DFT results

r²SCAN predicts that strontium calcium fluoride (Sr$_2$CaF$_6$) (Immm, #71) has a CBM effective mass of 0.55 m_0.
r²SCAN gives lithium holmium selenide (LiHoSe$_2$) (R-3m, #166) a CBM effective mass of 0.44 m_0.
r2SCAN+rVV10 predicts that RbSb$_3$Se$_5$ (Pnma, #62) has a CBM effective mass of 0.35 m_0.
r²SCAN predicts that Sc$_3$NpB$_4$O$_{12}$ (C2, #5) has a CBM effective mass of 46.00 m_0.
r2SCAN+rVV10 gives SrCa5Te6 (C2/m) a CBM effective mass of 0.37 m_0.
r²SCAN predicts that Li8TaO6 (P-1) has a CBM effective mass of 5.60 m_0.
r2SCAN+U predicts that potassium iron oxide (K$_4$Fe$_2$O$_5$) (P2$_1$/c, #14) has a CBM effective mass of 18.00 m_0.
r²SCAN gives Na2Sr7Al6F34 (C2/m) a CBM effective mass of 0.55 m_0.
r²SCAN predicts that Cs2RbK3F6 (C2/m) has a CBM effective mass of 0.49 m_0.
r²SCAN predicts that spinel magnesium scandium selenide has a CBM effective mass of 0.58 m_0.
r²SCAN gives Na2IrCuH6 (P-3m1) a CBM effective mass of 0.54 m_0.
r2SCAN+rVV10 gives gallium aluminum sulfide (GaAlS$_3$) (C2/m, #12) a CBM effective mass of 1.10 m_0.
r2SCAN+rVV10 predicts that potassium erbium protactinium sulfide (K$_2$Er$_2$PaS$_6$) (C2/m, #12) has a CBM effective mass of 1.40 m_0.
r2SCAN+U predicts that barium cobalt neptunium oxide (Ba$_2$CoNpO$_6$) (Fm-3m, #225) has a CBM effective mass of 9.60 m_0.
r2SCAN+rVV10 gives SbS$_{24}$I$_3$ (R3m, #160) a CBM effective mass of 1.90 m_0.
r²SCAN gives LiBa$_4$CuO$_{10}$C$_2$ (I-42m, #121) a CBM effective mass of 2.20 m_0.
r2SCAN+U gives magnesium scandium vanadium oxide (MgScVO$_4$) (C2/m, #12) a CBM effective mass of 22.00 m_0.
r2SCAN+rVV10 gives HfRb$_2$As$_2$S$_6$ (P-3, #147) a CBM effective mass of 2.40 m_0.
r²SCAN predicts that Al2AmSi2O8 (P-3c1) has a CBM effective mass of 0.45 m_0.
r2SCAN+U gives NiTlP$_3$O$_9$ (R3, #146) a CBM effective mass of 11.00 m_0.
r2SCAN+U+rVV10 gives iridium vanadium iodide (IrVI$_6$) (P-31m, #162) a CBM effective mass of 2.50 m_0.
r2SCAN+rVV10 gives C3H4Cl2N4O4 (Cc) a CBM effective mass of 11.00 m_0.
r2SCAN+U predicts that PbVO3 (P4mm) has a CBM effective mass of 5.80 m_0.
r2SCAN+rVV10 gives strontium lanthanum selenide (SrLa$_2$Se$_4$) (I-42d, #122) a CBM effective mass of 0.77 m_0.